Cu2CdSiS4 (Pmn21), on the r2SCAN structure by LC-ωPBE -> theoretical least direct gap 7.26 eV; vs lab value: band gap 2.45 eV (orthorhombic)